First-principles data

B2CCeCo2 [I4/mmm] | PBEsol with the coupling to phonons | Sommerfeld coefficient 7.77 mJ/(mol K²)